formula, system, theory, remark, change in peak tensile stress relative to the pristine grain boundary [%]
interstitial N at the Σ5 (310)[001] symmetric tilt grain boundary in fcc Cu, "GB coverage: 1 N/(0.20 nm²), loading: tension along the GB normal, T: 0 K, lateral lattice: fixed, bicrystal: 40 sites, min. width: 3.6 Å, GB spacing: 12 Å", r2SCAN meta-GGA, not checked against measurements, -27.6